* SiO2 film on (11-20)-oriented 4H-SiC, Si atom (bonded to 2 O at 1.62 to 1.79 Å and 2 C at 1.82 to 1.83 Å; 1.7 Å from the defect's centre; 0.8 Å into the 4H-SiC from the interface) at a C vacancy (charge +2; 0.8 Å into the 4H-SiC from the interface) in a stack: HSE06 ΔSCF (remark: atoms' shifts narrowly missed their lab check; one small model of the interface; atoms move off their sites; the frozen core made Si's shifts 12% too large in test molecules) Si 2p binding energy shift with respect to the same atom without the defect 2.46 eV
* a-HfO2/a-SiO2 stack, Si atom (bonded to 4 O at 1.59 to 1.72 Å; 3.8 Å from the defect's centre; 1.7 Å into the amorphous SiO2 from the interface) at an O vacancy with added H (charge +3; 0.9 Å into the amorphous HfO2 from the interface) in a stack: r2SCAN ΔSCF on HSE06 geometries (remark: atoms' shifts narrowly missed their lab check; one small model of the interface; includes a wider rearrangement of the stack; atoms move off their sites; the passivant doesn't stay bonded at the defect; the frozen core made Si's shifts 12% too large in test molecules) Si 2p binding energy shift relative to the average inside the defect-free amorphous SiO2 1.39 eV
* cubic Y2O3 (space group Ia-3, #206), complex of a substitutional Si impurity at the Y site and a H interstitial defect (Si_Y–H_i), charge 0, on the Y site with 6 O at 2.28 Å, atom: Si with 1 H at 1.45 Å and 3 O at 1.68 Å, part of the defect: HSE06 ΔSCF on r2SCAN geometries (remark: such values missed their lab check; the frozen core may make Si's shifts 10 to 20% too large) Si 2p binding energy minus that of silicon substituting for yttrium in charge state +1 -0.80 eV
* SiO2/Si3N4 interface, Si atom (bonded to 3 N at 1.67 to 1.70 Å and 1 Se at 2.72 Å; bonded to the added Se; 5.8 Å into the amorphous Si3N4 from the other interface) at an N dangling bond (backed by two Si) with Se in place of the N (charge +2; 5.3 Å into the amorphous Si3N4 from the interface) in a stack: r2SCAN ΔSCF on HSE06 geometries (remark: atoms' shifts narrowly missed their lab check; one small model of the interface; the frozen core made Si's shifts 12% too large in test molecules) Si 2p binding energy shift with respect to the same atom without the defect 1.36 eV